formula; space group; theory; result
Fe2Mg3O5; #2; r²SCAN+U; "iron electric field gradient (Vzz) 18.1 ×10²¹ V/m²; η of the EFG at Fe 0.24"
Co8Nb3Zr; #156; r²SCAN; "zirconium electric field gradient (Vzz) 0.35 ×10²¹ V/m²; η of the EFG at Zr 0.00; Zr NQCC (absolute value) 1.51 MHz; highest Zr NQR frequency 0.453 MHz"